Computed values

We ran hybrid DFT (HSE06) on Zn2TiSnO6 (R3) and found that its energy of mixing from ZnTiO3 and ZnSnO3 in the R3c structure is 13.06 meV/atom.